crystal; space group; case; method; remark; result
zircon-type hafnium silicate; -; F substituting for O paired with a H interstitial defect, q = 0; r²SCAN; -; Bader charge of O (one atom 4.8 Å from the defect's centre) -1.48 e
bare m-HfO₂(-111) surface; -; "surface O atom (bonded to H and 2 Hf; 0.1 Å above the adsorbate-free surface's top heavy atom) beside reacted acetylacetone (enol) (split into C5H7O2 (on Hf) and H (on O)), areal coverage of 0.76 per square nanometer"; r²SCAN on r²SCAN+rVV10 geometries; other products may be lower; "Bader charge of O (ground state) -1.33 e; Bader charge of O (with the core hole, counting its charge) -0.81 e"
gaseous dichlorodioxomolybdenum (MoO2Cl2); -; "O atom (bonded to Mo; one of 2 alike), free molecule"; r²SCAN on r²SCAN+rVV10 geometries; -; "Bader charge of O (ground state) -0.75 e; Bader charge of O (with the core hole, counting its charge) -0.47 e"
buckled-dimer Si₀.₅Ge₀.₅(100)p(2×2) surface without adsorbates; -; "O atom (in ClMoO2; bonded to Mo) of reacted MoO2Cl2 (split into ClMoO2 (on Ge and Si) and Cl (on Si)), areal coverage of 0.82 per square nanometer"; r²SCAN on r²SCAN+rVV10 geometries; "one random arrangement of the alloy; other products may be lower"; Bader charge of O (ground state) -0.77 e
a-InGaZnO₄ with OH coverage of 6.9 nm⁻²; -; "surface O atom (bonded to Mo of the adsorbate; 1.9 Å above the adsorbate-free surface's top heavy atom) beside reacted MoF6 (turned into F6MoO (with O from the slab, on In and Zn)), areal coverage of 0.86 per square nanometer"; r²SCAN on r²SCAN+rVV10 geometries; "one small patch, and a learned potential made the glass; the surface is metastable, as it has a lower form; other products may be lower; less sure, as electrons probably drifted into a level that the hole pulls down"; Bader charge of O (with the core hole, counting its charge) -0.46 e
dried amorphous SiO2, with strained, exposed Si and 1.4 free OH per nm²; -; "O atom (in C4H10O3P; bonded to H and P) of reacted BuPO3H2 (split into C4H10O3P (on Si) and H (on O)), coverage 0.69 per nm²"; r²SCAN on r²SCAN+rVV10 geometries; "one small patch, and a learned potential made the glass; the surface is metastable, as it has a lower form; other products may be lower"; "Bader charge of O (ground state) -1.44 e; Bader charge of O (with the core hole, counting its charge) -0.85 e; adsorbate's gain of Bader electrons with the core hole (which overstates the charge transfer) 0.07"
α-alumina; R-3c, No. 167; W interstitial defect, q = 0; r²SCAN; -; "Bader charge of O (mean over 6 atoms 2.2 Å from the defect's centre) -1.64 e; Bader charge of Al (mean over 2 atoms 2.2 Å from the defect's centre) 2.41 e; Bader charge of Al (mean over 6 atoms 2.8 Å from the defect's centre) 2.51 e; Bader charge of O (one atom 3.3 Å from the defect's centre) -1.67 e; Bader charge of O (mean over 4 atoms 3.6 Å from the defect's centre) -1.68 e; Bader charge of Al (mean over 2 atoms 4.7 Å from the defect's centre) 2.50 e"
bixbyite indium oxide; Ia-3, No. 206; Hf substituting for In paired with a vacant In site, charge state -2, on the In site with 6 O neighbors at 2.18 Å and the In site with 6 O neighbors at 2.13–2.23 Å; r²SCAN; -; "Bader charge of O (one atom 1.5 Å from the defect's centre) -1.27 e; Bader charge of O (one atom 1.6 Å from the defect's centre) -1.28 e; Bader charge of O (one atom 2.8 Å from the defect's centre, the lower in value of 2 sorts there) -1.32 e; Bader charge of O (one atom 2.8 Å from the defect's centre, the higher in value of 2 sorts there) -1.25 e; Bader charge of O (one atom 2.9 Å from the defect's centre) -1.32 e; Bader charge of In (mean over 2 atoms 2.9 Å from the defect's centre) 1.94 e"
AlN(0001) with its top Al layer fully capped by NH₂ and NH₃ in a 3:1 ratio; -; "O atom (in CHO2, which has no bond to the surface; bonded to C; accepting 2 H bonds from N; one of 2 alike) of reacted HCOOH (split into CHO2 (with no bond to the surface) and H (on N)), areal coverage of 1.00 per square nanometer"; r²SCAN on r²SCAN+rVV10 geometries; "the slab has an unscreened polarization field; other products may be lower"; "Bader charge of O (ground state) -1.26 e; Bader charge of O (with the core hole, counting its charge) -0.70 e; adsorbate's gain of Bader electrons with the core hole (which overstates the charge transfer) 0.12; range of the initial-state O 1s shifts over the like atoms (highest less lowest) 0.23 eV"
Si(111) with a full monolayer of OH in on-top sites; -; "O atom (in ClMoO2; bonded to Mo; accepting an H bond from O; one of 2 alike) of the adsorbed product of the step O-H* + MoO2Cl2 → O-MoO2Cl* + HCl, areal coverage of 0.87 per square nanometer"; r²SCAN on r²SCAN+rVV10 geometries; "an idealized termination; the product may have lower forms"; Bader charge of O (ground state) -0.83 e
monoclinic zirconia; P2₁/c, No. 14; Al substituting for Zr paired with a H interstitial defect, charge -2, atom: O with 1 Al at 1.87 Å and 3 Zr at 2.19 to 2.31 Å, 1.9 Å from the defect; r²SCAN; -; "Bader charge of O (ground state) -1.43 e; change in the Bader charge of O (from the perfect crystal) -0.07 e"
monoclinic gallium oxide; -; Ge substituting for Ga paired with an O self-interstitial, charge +1, on the Ga site with 6 O at 1.94 to 2.08 Å and the O site with 3 Ga at 1.84 to 1.94 Å, atom: O with 1 O at 1.43 Å and 1 Ge at 1.85 Å, part of the defect; r²SCAN; -; Bader charge of O (ground state) -0.67 e
amorphous Al₂O₃ sandwiched between two Mo(110) electrodes; -; "O atom (bonded to 2 Al at 1.75 to 1.81 Å and 2 Mo at 2.26 to 2.46 Å; 1.9 Å into the amorphous Al2O3 from the electrode's outer plane) in a stack"; r²SCAN; "one small model of the interface; the stack has a lower, rebuilt form"; "Bader charge of O (ground state) -1.65 e; gain of electrons on the atom with a core hole (in the bands within about 1 eV of the Fermi level) -0.02"
dinickel silicide (Ni₂Si); Pnma, No. 62; migration of the O interstitial, O at the maximum of the energy profile for [010] diffusion, with 1 Si and 2 Ni as neighbors; r²SCAN; -; "Bader charge of O -1.38 e; Bader volume of O 8.8 Å³"
wurtzite GaN; P63mc; interstitial O, charge -2, atom: O with 3 Ga at 1.89 Å and 3 N at 2.36 to 2.37 Å, part of the defect; r²SCAN; -; Bader charge of O (ground state) -1.36 e
clean Ir(111) surface; -; O atom (bonded to Mo, and to Ir of the surface) of intact adsorbed MoOCl4, areal coverage of 0.98 per square nanometer; r²SCAN on r²SCAN+rVV10 geometries; "partly dissociated, with a bond stretched by over 18%; at best metastable, as a reacted form is lower"; "Bader charge of O (ground state) -0.79 e; Bader charge of O (with the core hole, counting its charge) -0.61 e; adsorbate's gain of Bader electrons with the core hole (which overstates the charge transfer) 0.90"